Calculated properties

hexagonal magnesium indium nitride (Mg2InN) in #194, (10-10) face, In (out of Mg2In) termination above 2 Mg (out of Mg2In) and 2 N; DFT-r2SCAN; surface energy: 0.81 J/m2
monoclinic titanium vanadium sulfide (TiVS4) in #12; r2SCAN+rVV10; exfoliation energy: 22.7 meV/Å²; exfoliation energy: 73 meV/atom; exfoliation energy from a better stacking: 22.9 meV/Å²; layer states at Fermi level: 0.28 per eV per atom; layer band overlap: 0.63 eV
AgZnInTe3 in Cm, Fe on Zn's site; r2SCAN+rVV10 with HSE06 band edges; unpaired electrons (charge 0): 4; unpaired electrons (charge -1): 3
rhombohedral strontium zinc rhodium oxide (Sr3ZnRhO6) in #167, (11-20) face, 2 Sr termination above 2 O; DFT-r2SCAN; surface energy: 1.04 J/m2
RbAgSe4 in P212121, Cl on Se's site, site 4a at 0.19 0.86 0.1; r2SCAN+rVV10 with HSE06 band edges; emission width at 300 K (electron capture at charge 0): 0.41 eV
SnNb2O6 in C2/c, Nb vacancy; r2SCAN with HSE06 band edges; unpaired electrons (charge 0): 1; unpaired electrons (charge -1): 0.00; unpaired electrons (charge -3): 0.00; unpaired electrons (charge -5): 0.00
hcp Ni in #194, (10-10) face, Ni termination above Ni; DFT-r2SCAN; tensile surface stress averaged over directions: 1.9 N/m
orthorhombic BaSbO2Cl in #63, (010) face, a half layer of Cl termination above Ba, from the bulk band edges; DFT-r2SCAN; electron affinity: 2.59 eV
BaAl2(P2O7)2 in P-1, O vacancy, site 2i at 0.07 0.68 0.26; r2SCAN with HSE06 band edges; transition level above valence band (+2/+1): 2.47 eV; transition level below conduction band (+2/+1): 5.00 eV; transition level above valence band (+1/0): 2.51 eV; transition level below conduction band (+1/0): 4.96 eV; transition level above valence band (0/-1): 6.80 eV; transition level below conduction band (0/-1): 0.67 eV
chalcopyrite AgInS2 in #122, iron on the indium site; DFT-HSE06; transition level above valence band (0/-1): 0.99 eV; transition level below conduction band (0/-1): 0.54 eV
baddeleyite-type HfO2, lutetium–lithium defect pair (Lu_Hf–Li_i); DFT-r2SCAN (remark: some electrons of Lu_Hf–Li_i(-1) may be the host's own); binding energy (positive if they attract) (Lu_Hf(-1) + Li_i(0) → Lu_Hf–Li_i(-1)): 0.15 eV
NdCuS2 in P21/c, interstitial Nd, in the growth that favours it most; r2SCAN with HSE06 band edges (remark: further charges may be stable); formation energy with Fermi level at valence band top (charge +3): 1.15 eV; formation energy with Fermi level at valence band top (charge +2): 2.62 eV; formation energy with Fermi level at valence band top (charge +1): 4.25 eV; formation energy with Fermi level at valence band top (charge 0): 6.30 eV
rhombohedral rubidium dysprosium sulfide (RbDyS2) in #166, interstitial hydrogen atom; DD-RSH-CAM (remark: 4f levels left out); transition level above valence band (+1/-1): 2.61 eV; transition level below conduction band (+1/-1): 1.33 eV
cubic Y2O3 in Ia-3, Ge on Y's site next to a vacancy of Y; DFT-r2SCAN (remark: the host may rearrange around Ge_Y–v_Y(+1); the host may rearrange around Ge_Y–v_Y(0)); metastable transition level above valence band (+1/0): 1.01 eV
orthorhombic cesium yttrium cadmium selenide (CsYCdSe3) in #63, cobalt on the yttrium site; r2SCAN+rVV10 with HSE06 band edges; emission width at 300 K (electron capture at charge 0): 0.43 eV
triclinic CaGeO3 in #2, lanthanum on the calcium site, 2i, frac. coords. 0.24 0.27 0.49, growth conditions minimizing the defect's E_form; r2SCAN with HSE06 band edges (remark: further charges may be stable); formation energy with Fermi level in mid gap: -0.84 eV
trigonal cesium technetium fluoride (Cs2TcF6) in #164, (10-10) face, Cs termination above F, from the bulk band edges; DFT-r2SCAN; ionization energy: 4.95 eV
hexagonal MnInO3 in #185, (21-30) face, Mn0.5O (out of MnInO3) termination above a half layer of O, Mn0.5InO (out of MnInO), a half layer of O and MnInO3, from the bulk band edges; r2SCAN+U; ionization energy: 5.60 eV
MgZn2F6 in P42/mnm, (001) surface, ending in ZnF2 over MgF2, from the bulk band edges; DFT-r2SCAN; ionization energy: 7.71 eV
Pd0.492Au0.508 in Fm-3m, random alloy; DFT-r2SCAN; formation energy: -0.08 eV/atom
orthorhombic TiBrCl in #31; r2SCAN+U+rVV10; nearest neighbours (Ti–Cl): 2.56 Å; nearest neighbours (Ti–Br): 2.70 Å
tetragonal barium tin bismuth oxide (Ba7SnBi2O2) in #139, (001) face, Ba termination above Bi; r2SCAN+rVV10; work function: 2.49 eV
trigonal tungsten molybdenum selenide (W2MoSe6) in #156, (0001) face, Se termination above W, Se, Se and Mo, from the bulk band edges; DFT-HSE06; electron affinity: 3.76 eV
cubic intermetallic Co2FeGa in #225, neutral gallium vacancy, gallium-rich environment; DFT-r2SCAN (remark: ends as Co on Ga's site beside a vacancy of Co); formation energy: 1.92 eV
hexagonal copper gold gallium oxide (CuAuGa2O4) in #187, gold-on-copper antisite, in the growth environment that most promotes this defect; r2SCAN with HSE06 band edges; formation energy with Fermi level at valence band top (charge 0): 0.31 eV
tetragonal Mg2NF in #141, magnesium interstitial; r2SCAN with HSE06 band edges (remark: further charges may be stable); transition level above valence band (+2/0): 3.32 eV; transition level below conduction band (+2/0): 0.28 eV
CoAs2O6 in P-31m, neutral Co vacancy, Co-rich; r2SCAN+U; change of net moment: 5 μB
MgPdGa in P-62m, neutral Mg vacancy, Mg-rich; DFT-r2SCAN; formation energy: 1.77 eV
rutile MgF2 in #136, (101) face, F termination above Mg; DFT-r2SCAN; outer atoms move out from slab middle (F): -0.05 Å
SrLaPd4In2 in P-6m2, (10-10) surface, ending in half a plane of In over SrPd2; DFT-r2SCAN; work function: 3.50 eV
high-pressure cubic PdF2; DFT-r2SCAN; calculated band gap: 1.22 eV
ZrFe6P4 in P-6m2, (0001) surface, ending in ZrFe3P over Fe3P3 and, on the other side, ending in Fe3P3 over ZrFe3P; DFT-r2SCAN; mean surface energy: 2.25 J/m²; mean tensile surface stress averaged over directions: -1.1 N/m